DFT results

Crystal & Space group & Functional & Remark & Electron effective mass [m0] \\
\hline
Hf2TiS5Se & Cm & LDA & doubtful & 0.62 \\
La3AsO6 & R-3 & r2SCAN & - & 1.73 \\
In4GaAlP2As4 & P1 & LDA & - & 0.04 \\
Al5PBi2Sb2 & R3m & MS-B86bl & doubtful: the gap is so narrow that the bands may be inverted & 0.10 \\
Y2Sc3In2N7 & R3m & PBEsol & - & 0.43 \\
CsKAuBi & Ama2 & AM05 & - & 0.22 \\
AlGa2PAs2 & I-4m2 & PBEsol & - & 0.08 \\
KNaLiAlH6 & F-43m & TASK & - & 0.51 \\